r2SCAN run on CsCl-type neptunium arsenide(1 1 0) surface [Pm-3m, no. 221], 9.7 Å slab (remark: doubtful: it includes the strain energy of another functional's geometry) finished: surface energy = 0.65 J/m2